Simulation summary

With r2SCAN, we obtain for ordered VFe2Ge0.5Si0.5 (P4/mmm) a density of 7.68 g/cc, an energy relative to the most stable decomposition products of 36 meV atom⁻¹, a cohesive energy of 4.82 eV atom⁻¹ and a DOS(E_F) of 0.35 per eV per atom.